First-principles data

crystal, case, theory, remark, result
"bixbyite-phase In2O3(111) after hydroxylation, with 3.4 OH/nm² in bridging positions", "C atom (in C2H6Ga; bonded to 3 H and Ga; C-Ga 1.97 Å) of the adsorbed product of the step O-H* + GaMe3 → O-GaMe2* + CH4, adsorption density 0.56 nm⁻²", r2SCAN+rVV10, the product may have lower forms, shortest C-H bond distance 1.09 Å; largest bonded C–H distance 1.10 Å; z − z(top heavy atom of the adsorbate-free surface) 2.3 Å
hydroxylated α-Al2O3(0001) surface with 15.3 bridging OH groups per nm², "C atom (in C6H14AlO2; bonded to 3 H and C; one of 4 alike) of the adsorbed product of the step O-H* + Al(OiPr)3 → O-Al(OiPr)2* + iPrOH, adsorption density 0.73 nm⁻²", r2SCAN+rVV10, the product may have lower forms, shortest C-H bond distance 1.09 Å; largest bonded C–H distance 1.10 Å; C-C bond distance 1.53 Å; z − z(top heavy atom of the adsorbate-free surface) 3.2 Å
"TiO2(001) (anatase, hydroxylated, terminal OH at 4.7 nm⁻²)", "C atom (bonded to 3 H and N; one of 4 alike) of intact adsorbed SiMe2(NMe2)2, adsorption density 0.78 nm⁻²", r2SCAN+rVV10, "the real surface's full reconstruction is left out; at best metastable, as a reacted form is lower", shortest C-H bond distance 1.09 Å; largest bonded C–H distance 1.10 Å; r(C-N) 1.49 Å; z − z(top heavy atom of the adsorbate-free surface) 1.2 Å
hydroxylated m-ZrO2(-111) slab with 4.5 bridge-bonded OH per nm² of surface, "C atom (in C3H9NOZr; bonded to 3 H and C) of the adsorbed product of the step (O)2Zr(NEtMe)2* + H2O → (O)2Zr(NEtMe)(OH)* + HNEtMe (earlier: Zr(NEtMe)4 binds at O-H and loses NEtMe as HNEtMe, then the grafted group loses NEtMe as HNEtMe to another O-H), adsorption density 0.75 nm⁻²", r2SCAN+rVV10, the product may have lower forms, shortest C-H bond distance 1.09 Å; largest bonded C–H distance 1.10 Å; C-C bond distance 1.52 Å; z − z(top heavy atom of the adsorbate-free surface) 2.5 Å
β-phase Ga2O3 (010) facet with a hydroxyl layer of 5.8 terminally bound and 5.8 bridge-bonded OH per nm², "C atom (in C6H18N3Zr; bonded to 3 H and N; one of 6 alike) of the adsorbed product of the step O-H* + Zr(NMe2)4 → O-Zr(NMe2)3* + HNMe2, adsorption density 0.73 nm⁻²", r2SCAN+rVV10, the product may have lower forms, shortest C-H bond distance 1.09 Å; largest bonded C–H distance 1.10 Å; r(C-N) 1.44 Å; z − z(top heavy atom of the adsorbate-free surface) 3.1 Å
bare (001) surface of monoclinic HfO2, "C atom (bonded to 3 H and C; 2.1 Å above the adsorbate-free surface's top heavy atom; one of 2 alike) of intact adsorbed AlEt3, adsorption density 0.95 nm⁻²", r2SCAN+rVV10, "the surface is metastable, as it has a lower form; at best metastable, as a reacted form is lower", shortest C-H bond distance 1.09 Å; largest bonded C–H distance 1.10 Å; C-C bond distance 1.53 Å
"Ru(0001), with a quarter layer of O in hcp hollows (2×2)", "C atom (bonded to 2 H, O and C; one of 3 alike) of intact adsorbed (3-aminopropyl)triethoxysilane, coverage 0.57 per nm²", r2SCAN+rVV10, -, shortest C-H bond distance 1.09 Å; largest bonded C–H distance 1.10 Å; r(C-O) 1.44 Å; C-C bond distance 1.51 Å; z − z(top heavy atom of the adsorbate-free surface) 3.7 Å
"bare Ge(100), with buckled dimers (p(2×2))", "C atom (bonded to 3 H and Al; one of 2 alike) of intact adsorbed AlMe3, coverage 0.78 per nm²", r2SCAN+rVV10, "at best metastable, as a reacted form is lower", shortest C-H bond distance 1.09 Å; largest bonded C–H distance 1.10 Å; r(C-Al) 1.95 Å; z − z(top heavy atom of the adsorbate-free surface) 1.3 Å
"Si(100)-(2×1), with one OH and one H on each dimer, and every OH on the same side of the row", "C atom (bonded to 3 H and O; one of 4 alike) of intact adsorbed Ti(OMe)4, coverage 0.85 per nm²", r2SCAN+rVV10, "the surface is metastable, as it has a lower form; at best metastable, as a reacted form is lower", shortest C-H bond distance 1.09 Å; largest bonded C–H distance 1.10 Å; r(C-O) 1.40 Å; z − z(top heavy atom of the adsorbate-free surface) 3.8 Å
bare Cu(111) surface, "C atom (bonded to 3 H and O; C-O 1.40 Å) of intact adsorbed Al(OMe)3, adsorption density 1.14 nm⁻²", r2SCAN+rVV10, -, shortest C-H bond distance 1.09 Å; largest bonded C–H distance 1.10 Å; z − z(top heavy atom of the adsorbate-free surface) 3.6 Å
"SiO2(101) (α-cristobalite, single SiOH: 4.9 nm⁻²)", "C atom (in C6H17N3Zr; bonded to 3 H and N; one of 5 alike) of the adsorbed product of the step O-Zr(NMe2)3* + H → O-Zr(NMe2)2(NMeCH2)* + H2 (earlier: Zr(NMe2)4 binds at O-H and loses NMe2 as HNMe2), adsorption density 0.61 nm⁻²", r2SCAN+rVV10, the product may have lower forms, shortest C-H bond distance 1.09 Å; largest bonded C–H distance 1.10 Å; r(C-N) 1.46 Å; z − z(top heavy atom of the adsorbate-free surface) 1.9 Å
bare Co(0001), "C atom (in C2H5; bonded to 3 H and C, and to Co of the surface) of the adsorbed product of the step ZnEt* → Zn* + Et* (earlier: ZnEt2 dissociates at its bond to Et), coverage 1.19 per nm²", r2SCAN+rVV10, the product may have lower forms, shortest C-H bond distance 1.09 Å; largest bonded C–H distance 1.13 Å; C-C bond distance 1.53 Å; C–Co bond length to the surface 2.39 Å; z − z(top heavy atom of the adsorbate-free surface) 2.5 Å
"bare NiSi(010), in the setting Pnma, whose b is the shortest axis", "C atom (bonded to 2 H, N and C; one of 6 alike) of intact adsorbed Ta(NtBu)(NEt2)3, coverage 0.44 per nm²", r2SCAN+rVV10, "the thin slab distorts; the surface is metastable, as it has a lower form", shortest C-H bond distance 1.09 Å; largest bonded C–H distance 1.10 Å; r(C-N) 1.46 Å; C-C bond distance 1.52 Å; z − z(top heavy atom of the adsorbate-free surface) 4.9 Å
"AlN(10-10), with one NH2 on each top Al and one H on each top N", "C atom (bonded to 3 H and Al; C-Al 1.95 Å) of intact adsorbed AlMe2Cl, coverage 1.08 per nm²", r2SCAN+rVV10, -, shortest C-H bond distance 1.09 Å; largest bonded C–H distance 1.10 Å; z − z(top heavy atom of the adsorbate-free surface) 3.2 Å
bare TiN(100), "C atom (in C4H10O3P; bonded to 2 H and 2 C; one of 2 alike) of reacted BuPO3H2 (split into C4H10O3P (on Ti) and H (on Ti)), coverage 0.56 per nm²", r2SCAN+rVV10, other products may be lower, shortest C-H bond distance 1.09 Å; largest bonded C–H distance 1.10 Å; C-C bond distance 1.52 Å; z − z(top heavy atom of the adsorbate-free surface) 5.3 Å
clean InAs(110) slab, "C atom (in C2H5Zn; bonded to 2 H, C and Zn) of the adsorbed product of the step ZnEt2 → ZnEt* + Et*, adsorption density 0.64 nm⁻²", r2SCAN+rVV10, the product may have lower forms, shortest C-H bond distance 1.09 Å; largest bonded C–H distance 1.10 Å; C-C bond distance 1.53 Å; r(C-Zn) 1.94 Å; z − z(top heavy atom of the adsorbate-free surface) 1.9 Å